- amorphous SiO2 with 4.1 OH/nm², (cyclopentadienyl)tris(dimethylamido)hafnium adsorbed on a full inhibitor layer of butylphosphonic acid (bound by BuPO3H2 + OH* → PC4H10O3* + H2O; 3.4 per nm²), A = 1.45 nm² per cell: transition-state theory on rev-vdW-DF2//r²SCAN+rVV10 (remark: not checked against measurements; one patch of a glass that a learned potential made; the slab has a lower form; with estimated vibrations) log10 k_des (k_des in s⁻¹) for desorption of the intact molecule at 150 °C 12.9